Calculated properties

Calculations on ZnInAsSe (R3m) with MACE-MPA-0 (machine-learned potential) yield a ΔE_f of -0.46 eV per atom.
Calculations on tetragonal InZnZr2 (I4/mmm, tetragonal) with GGA-PBEsol yield a ΔE_f of -0.32 eV per atom.
Calculations on monoclinic Zn2Mg3O5 (C2/m, monoclinic) with GGA-PBEsol yield a ΔE_f of -2.21 eV per atom.
With LDA, we obtain for monoclinic Pb6S3SeTe2 (C2/m, monoclinic) (remark: doubtful: it includes the strain energy of another functional's geometry) a ΔE_f of -0.56 eV per atom.
Calculations on orthorhombic MgCa4Te5 (Immm, orthorhombic) with LDA yield a ΔE_f of -1.55 eV per atom.
Calculations on orthorhombic AgLa2Si (Pmmm, orthorhombic) with GGA-PBEsol yield a ΔE_f of -0.43 eV per atom.
Calculations on tetragonal Al2SrTe4 (I422, tetragonal) with WC (remark: doubtful: it includes the strain energy of another functional's geometry) yield a ΔE_f of -0.80 eV per atom.
Calculations on wurtzite BAs (P63mc) with PET-OMat-S (machine-learned potential) yield a ΔE_f of 0.00 eV per atom.
Calculations on cubic BaY2O4 (barium yttrium oxide) (Fd-3m, cubic) with LDA (remark: doubtful: it includes the strain energy of another functional's geometry) yield a ΔE_f of -3.67 eV per atom.
With LDA, we obtain for tetragonal K2RbH2F (I4/mmm, tetragonal) a ΔE_f of -1.09 eV per atom.
With GGA-PBEsol, we obtain for tetragonal Al2GaScN4 (P4mm, tetragonal) a ΔE_f of -1.19 eV per atom.
With SevenNet-l3i5 (machine-learned potential), we obtain for trigonal Co3Fe2Si (P-3m1, trigonal) a ΔE_f of -0.31 eV per atom.
Calculations on anti-CdCl2-type diyttrium carbide with GGA-PBEsol yield a ΔE_f of -0.33 eV per atom.
Calculations on Ta2TiVN4 (P4mm) with vdW-DF-cx (remark: doubtful: it includes the strain energy of another functional's geometry) yield a ΔE_f of -1.35 eV per atom.
Calculations on tetragonal Cs2SeF2Br4 (I4/mmm, tetragonal) with r²SCAN+D3(BJ)-ATM yield a ΔE_f of -1.62 eV per atom.
With r²SCAN, we obtain for rhombohedral PtSrSi2 (R-3m, rhombohedral) a ΔE_f of -0.79 eV per atom.